Computed values

According to GGA-PBEsol, the C_O defect in monoclinic hafnium(IV) oxide (O_3c site, charge state q = -2) has a d_NN(C–Hf) of 2.02 Å, a spring constant for stretching between carbon and the closest hafnium atom of 15.2 eV/Å², an interatomic distance r_C–Hf (2nd nearest Hf) of 2.03 Å, a C–Hf stretching force constant for the 2nd nearest Hf atom of 13.3 eV/Å², a 3rd shortest C–Hf interatomic distance of 2.09 Å and a C–Hf stretching force constant for the 3rd nearest Hf atom of 9.1 eV/Å².